Simulation summary

crystal, space group, method, remark, E − E(I4mm) [meV per atom]
PZT 50/50 (Pb2ZrTiO6), "R3m, No. 160", PW91, doubtful: it includes the strain energy of another functional's geometry, 1.38
cubic tin monophosphide, -, PET-OMat-S (machine-learned potential), -, 13.01